DFT results

r²SCAN+U shifted to the HSE06 gap gives Cr1 K2 Mn2 O6 in C2, #5 a refractive index at 589 nm for light polarized nearly perpendicular to the ab plane of 1.91, a n(589 nm) at 8° from the a axis of 2.16 and a real part of the refractive index for E ∥ b at 589 nm of 2.26.